Calculations on ZnSc2S4 in Fd-3m with r²SCAN+rVV10 yield a static dielectric constant of 15.2. Calculations on C2HN3 in Cc with r²SCAN yield a static dielectric constant of 7.1. With r²SCAN, we obtain for MgBeC in P4/nmm a static dielectric constant of 21.6. Calculations on RbTlTi2O5 in Cm with r²SCAN yield a static dielectric constant of 18.5. Calculations on cubic Sr2Si in Fm-3m with HSE06 yield a static dielectric constant of 15.7. Calculations on Sr3LuAlO6 in R-3c with r²SCAN yield a static dielectric constant of 14.0. With r²SCAN, we obtain for ThSe2 in P21/m a static dielectric constant of 33.9. With r²SCAN, we obtain for Hf2PoO6 in P-31m a static dielectric constant of 85.0. Calculations on AgOCN in P21/m with r²SCAN+rVV10 yield a static dielectric constant of 7.0. Calculations on NaAlSiS4 in I-4 with r²SCAN yield a static dielectric constant of 7.2. Calculations on In(SH)S in Pmn21 with r²SCAN yield a static dielectric constant of 19.0. With r²SCAN+rVV10, we obtain for BiScN2 in R-3m a static dielectric constant of 246.8.